When Ta₄GaB [P4/mcc, No. 124] is calculated with PET-OMAD-S (machine-learned potential), the average volume per atom is 14.9 A^3/atom.

We ran r²SCAN on Zr₃PO [R3̄, No. 148] and found that its average volume per atom is 17.4 A^3/atom.

We ran LDA on UV₂ [Fd3̄m, No. 227] and found that its average volume per atom is 15.1 A^3/atom.

When Y₄Pt₄GaSn [P4/mbm, No. 127] is calculated with OFR2 (remark: doubtful: it includes the strain energy of another functional's geometry), the relative energy E_rel (reference: P4/m ordering) is -0.825 meV/atom.

We ran MACE-MPA-0 (machine-learned potential) on AlB2 [P6/mmm] and found that its compression modulus is 246 GPa. Experimentally, it has a bulk modulus of 170 GPa.

We ran v2-sregTM on Y₃RuZn₃Ge₂ [P6̄2m, No. 189] and found that its density of states N(E) averaged over approximately E_F ± 0.2 eV is 0.489 states/eV per atom.

When Ni₄Ag₃In₃ [P2/m, No. 10] is calculated with GGA-PBEsol, the average volume per atom is 16.4 A^3/atom.

We ran GGA-PBEsol on Nb2NiPt [P2/m] (+0.75% biaxial strain in the (001) plane) and found that its average volume per atom is 15.1 A^3/atom.

We ran SCAN0 on ordered Cd₀.₆Zn₀.₄S₀.₂Se₀.₈ [R3m, No. 160] and found that its calculated energy band gap is 2.50 eV.

We ran r²SCAN on CaAs [P-62m] and found that its E_f is -1.29 eV/atom.

We ran r²SCAN on rock-salt NpN (remark: doubtful) and found that its E_f is -1.64 eV/atom. Measurements on it find a formation enthalpy of -305 kJ/mol (298.15 K, assessed value, from vaporisation data near 2000 K, vapour pressure measurements).

When Mn₂CoIn [F4̄3m, No. 216] is calculated with GGA-PBEsol (remark: doubtful), the E_f is 0.16 eV/atom.